DFT results

According to ωB97M-V, the gas-phase reaction Pb(OtBu)4 → Pb(OH)(OtBu)3 + Me2C=CH2 (remark: not checked against measurements) has a one-step activation enthalpy at 298 K of 234.6 kJ mol⁻¹, a one-step free-energy barrier, ΔG‡, at T = 298 K and p = 1 bar of 227 kJ mol⁻¹, a one-step free-energy barrier, ΔG‡, at T = 500 K and p = 1 bar of 221 kJ mol⁻¹, a one-step free-energy barrier, ΔG‡, at T = 700 K and p = 1 bar of 216 kJ mol⁻¹ and a S_TS − S_reactants at 298 K and 1 bar, single step of 27 J/(mol K).

At the CCSD(T)//PBE0-D3(BJ) level, the gas-phase reaction ZnHF → Zn + HF (remark: not checked against measurements) shows a one-step activation enthalpy at 298 K of 274.3 kJ mol⁻¹.

According to PBE0-D3(BJ)//ωB97X-D3(BJ), the gas-phase protolysis Ru(EtCp)(dmpd) + CH3OH → Ru(CH3O)(EtCp) + Hdmpd (Hdmpd: 2,4-dimethyl-1,3-pentadiene, dmpd: 2,4-dimethylpentadienyl) (remark: the same calculation in ωB97M-V missed its lab check on activation energies; the saddle lies below the separated products) has an activation enthalpy ΔH‡ at 298 K for the singlet pathway from isolated reactants of 73.8 kJ mol⁻¹.

At the PBE0-D3(BJ)//ωB97M-V level, the gas-phase reaction BMe2(nPr) → BHMe2 + propene (remark: the same calculation in ωB97M-V missed its lab check; the saddle lies below the separated products) shows a one-step activation enthalpy at 298 K of 124.9 kJ mol⁻¹.

According to ωB97M-V//PBE0-D3(BJ), the gas-phase reaction Zr(iPr)(NMe2)3 → ZrH(NMe2)3 + propene (remark: not checked against measurements) has a one-step activation enthalpy at 298 K of 123.5 kJ mol⁻¹, a one-step free-energy barrier, ΔG‡, at T = 298 K and p = 1 bar of 128 kJ mol⁻¹, a one-step free-energy barrier, ΔG‡, at T = 500 K and p = 1 bar of 130 kJ mol⁻¹ and a one-step free-energy barrier, ΔG‡, at T = 700 K and p = 1 bar of 133 kJ mol⁻¹.

At the r²SCAN-D4//PBE0-D3(BJ) level, the gas-phase reaction Ge(NHMe)4 → GeH(NHMe)3 + HN=CH2 (remark: not checked against measurements) shows a one-step activation enthalpy at 298 K of 284.6 kJ mol⁻¹.

At the CCSD(T)//PBE0-D3(BJ) level, the gas-phase reaction Ge(OEt)4 → GeH(OEt)3 + MeCHO (remark: not checked against measurements) shows a one-step activation enthalpy at 298 K of 261.6 kJ mol⁻¹.

At the r²SCAN-D4//ωB97X-D3(BJ) level, the gas-phase reaction Si(CH3)3(N(CH3)2) + Si(NH2)(OSiH3)3 → Si(CH3)3(NH2) + Si(OSiH3)3(N(CH3)2) (second reactant: a molecular model of an amino group on oxide; surface modeled: silicon oxynitride) (remark: not checked against measurements; part of the path wasn't followed, so the barrier may be higher) shows an activation enthalpy ΔH‡ at 298 K for the singlet pathway from isolated reactants of 80.2 kJ mol⁻¹.

At the r²SCAN-D4//ωB97X-D3(BJ) level, the gas-phase abstraction AlF3 + H → AlF2 + HF (remark: the same calculation in ωB97M-V missed its lab check on activation energies; the saddle lies below the separated products) shows an enthalpy of the doublet transition state relative to the separated reactants at 298 K of 51.2 kJ mol⁻¹.

At the ωB97M-V//PBE0-D3(BJ) level, the gas-phase reaction Zn(nPr)Cl → ZnHCl + propene (remark: not checked against measurements) shows a one-step activation enthalpy at 298 K of 204.7 kJ mol⁻¹, a one-step free-energy barrier, ΔG‡, at T = 298 K and p = 1 bar of 208 kJ mol⁻¹, a one-step free-energy barrier, ΔG‡, at T = 500 K and p = 1 bar of 209 kJ mol⁻¹ and a one-step free-energy barrier, ΔG‡, at T = 700 K and p = 1 bar of 209 kJ mol⁻¹.

At the ωB97M-V//PBE0-D3(BJ) level, the gas-phase reaction Ti(OiPr)4 → TiH(OiPr)3 + Me2CO (remark: not checked against measurements; the saddle lies below the separated products) shows a one-step activation enthalpy at 298 K of 184.9 kJ mol⁻¹, a one-step free-energy barrier, ΔG‡, at T = 298 K and p = 1 bar of 184 kJ mol⁻¹, a one-step free-energy barrier, ΔG‡, at T = 500 K and p = 1 bar of 182 kJ mol⁻¹ and a one-step free-energy barrier, ΔG‡, at T = 700 K and p = 1 bar of 180 kJ mol⁻¹.

According to ωB97M-V//ωB97X-D3(BJ), the gas-phase reaction MoOF4 + SiH3OH → MoO(OSiH3)F3 + HF (second reactant: a molecular model of a lone silanol, in its smallest model; surface modeled: silica) (remark: not checked against measurements) has an activation enthalpy ΔH‡ at 298 K for the singlet pathway from isolated reactants of 13.3 kJ mol⁻¹.

At the PBE0-D3(BJ) level, the gas-phase reaction Ru(MeCp)(dmpd) + H2 → Ru(dmpd)H + MeCpH (dmpd: 2,4-dimethylpentadienyl) (remark: not checked against measurements; the saddle lies below the separated products; oxidative addition wasn't searched) shows an enthalpy of activation at 298 K (one step, relative to separated reactants) of 177.4 kJ mol⁻¹ and a S(TS) − ΣS(separated reactants) at 298 K and 1 bar, one step of -119 J/(mol K).

According to r²SCAN-D4//PBE0-D3(BJ), the gas-phase reaction TiEt4 + H2O → TiEt3(OH) + C2H6 (remark: not checked against measurements; the barrier from the reactants' complex may be much higher) has an enthalpy of activation at 298 K (one step, relative to separated reactants) of -4.4 kJ mol⁻¹.

At the r²SCAN-D4//ωB97X-D3(BJ) level, the gas-phase oxidative addition Ir(MeCp) + CH3OH → IrH(CH3O)(MeCp) (remark: the same calculation in ωB97M-V missed its lab check on activation energies; strong spin-orbit coupling is left out) shows an enthalpy barrier at 298 K with respect to the free reactants on the triplet potential energy surface of -70.9 kJ mol⁻¹.

According to ωB97M(2)//PBE0-D3(BJ), the gas-phase reaction Y(OEt)3 + NH3 → Y(NH2)(OEt)2 + EtOH (remark: not checked against measurements; the saddle lies below the separated products; the reactants first form a complex; the barrier from the reactants' complex may be much higher) has an enthalpy of activation at 298 K (one step, relative to separated reactants) of -25.9 kJ mol⁻¹.